Simulation summary

With PBEsol+U, we obtain for Mg3ZnCd2S4Se2 (P1, triclinic) an average electron effective mass of 0.19 m_e.
With PBEsol, we obtain for Co2NiAl (P4/mmm) a volume of 11.0 A^3/atom.
With vdW-DF-cx, we obtain for Al5N3P2 (I4/mmm, tetragonal) an average DOS within approximately ±0.2 eV of the Fermi level of 0.162 states/eV per atom.
With r2SCAN, we obtain for RbCrS2O8 (P-3) (on the lattice of KCrS2O8) a highest spin magnetic moment among all atomic sites of 2.840 μ_B.
Calculations on Mg2Zn3S3Te2 (R3m, rhombohedral) with PBEsol yield a mh* (harmonic average over directions) of 0.291 m_e.
Calculations on Cu3ClI2 (Imm2) with PBEsol+D3(BJ) yield a formation energy from the elements of -0.27 eV atom⁻¹.
Calculations on LaIr2AsSi (I4mm, tetragonal) with r2SCAN yield a ρ of 11.54 g cm⁻³, an average nearest-neighbor distance of 2.570 Å, a lattice parameter a of 4.137 Å, a c of 10.53 Å and a mean bond length between the As site and its 5 nearest neighbours of 2.562 Å.
Calculations on CoNi5Si3 (I-4m2, tetragonal) (in the CoPt5Si3 lattice) with LDA yield a calculated bandgap energy of 0.00 eV.
With HSE06, we obtain for PtAuSn6 (R-3, rhombohedral) a formation energy from the elements of -0.13 eV atom⁻¹.
Calculations on W2MoCo3 (Pmm2) (at 3 GPa) with PBEsol+DMFT yield a maximum long-time d-shell magnetic moment in the paramagnetic phase of 0.356 μ_B, a largest instantaneous d-shell magnetic moment of 1.747 μ_B and a m*/m_band of 1.426.
Calculations on InAlN2 (Pca21, orthorhombic) (in the GaAlN2 lattice) with r2SCAN yield an average electron effective mass of 0.27 m_e.
With HSE12, we obtain for NbMn2Ga (Fm-3m, cubic) (spin-unpolarized) a calculated bandgap energy of 0.00 eV.
With sX-LDA, we obtain for NaPbSb (P63mc, hexagonal) a calculated bandgap energy of 0.00 eV.
Calculations on BaCaTi2O6 (Amm2, orthorhombic) ((010) biaxial strain, ε = +1.5%) with r2SCAN yield an average electron effective mass of 0.80 m_e.
With v2-sregTM, we obtain for Au3PdIn2 (P3m1, trigonal) an average DOS within approximately ±0.2 eV of the Fermi level of 0.315 states/eV per atom.
With TASK, we obtain for C17H22B10 (P-1, triclinic) (1 GPa) (remark: doubtful) a mh* (harmonic average over directions) of 4.613 m_e.
With PET-MAD-S 1.6 (machine-learned potential), we obtain for LuGa2 (P6/mmm, hexagonal) (remark: doubtful: it relaxed to a cell whose proportions differ from the given one's by over 8%) a G_VRH of 45.01 GPa, a Hill-averaged Young's modulus of 114.3 GPa, a c11 of 172.2 GPa, a c12 of 69.42 GPa, a c13 of 62.35 GPa and a c33 of 79.41 GPa.
With r2SCAN, we obtain for Al5PBi2Sb2 (I-4m2, tetragonal) a volume of 28.4 A^3/atom.
With PBEsol+DMFT, we obtain for VMnIrRh (Pmmm, orthorhombic) ((001) biaxial strain, ε = +3%) a maximum long-time d-shell magnetic moment in the paramagnetic phase of 1.978 μ_B, a largest instantaneous d-shell magnetic moment of 2.744 μ_B and a m*/m_band of 3.210.
With PBEsol, we obtain for TiNbNi2Al4 (Pmm2, orthorhombic) a formation energy from the elements of -0.36 eV atom⁻¹.
With LDA, we obtain for Ti3NbO8 (Cmmm) a formation energy from the elements of -3.10 eV atom⁻¹.
Calculations on MgTaRh2 (Fm-3m, cubic) with r2SCAN yield an average DOS within approximately ±0.2 eV of the Fermi level of 0.719 states/eV per atom, a ⟨vF⟩ of 3.309 10⁵ m/s, a c11 of 188.1 GPa, a c12 of 211.9 GPa and a c44 of 90.80 GPa.
Calculations on CsHg2GaTe4 (I222) with PBEsol yield a calculated smallest direct gap of 1.059 eV.
Calculations on TaCo2Al5 (I4/mmm, tetragonal) with PBEsol+DMFT yield a maximum long-time d-shell magnetic moment in the paramagnetic phase of 0.088 μ_B, a largest instantaneous d-shell magnetic moment of 1.302 μ_B and a m*/m_band of 1.286.
Calculations on Mg3Cd2ZnTe6 (P-4m2) with BEEF-vdW yield a mh* (harmonic average over directions) of 0.312 m_e.
Calculations on Ti5Ru3 (P4/mmm, tetragonal) with PET-OMat-S (machine-learned potential) yield a volume of 15.1 A^3/atom.
With r2SCAN, we obtain for Sc2AgZn (Pmma, orthorhombic) ((001) biaxial strain, ε = +0.5%) a longest center-to-vertex distance in the Zn coordination polyhedron of 3.436 Å and a perpendicular strain ε⊥ along the (001) normal of -0.341 %.
With r²SCAN+D3(BJ), we obtain for kesterite Cu2ZnSiS4 (I-4) a mh* (harmonic average over directions) of 1.142 m_e.
Calculations on Hf3TiSe5Te3 (P3m1, trigonal) with HSE06+D3(BJ) yield an average DOS within approximately ±0.4 eV of the Fermi level of 0.178 states/eV per atom.
Calculations on lead(IV) sulfide (P21/c, monoclinic) with r²SCAN+rVV10 (remark: doubtful) yield a volume of 25.6 A^3/atom.
Calculations on Sc2CI2 (R-3m) (started as C2/m) with rev-vdW-DF2 yield a volume of 22.9 A^3/atom.
With PET-OMat-S (machine-learned potential), we obtain for MgCePd2P2 (P-3m1, trigonal) a softest optical mode frequency at q = 0 (negative if unstable) of 85.19 cm^-1.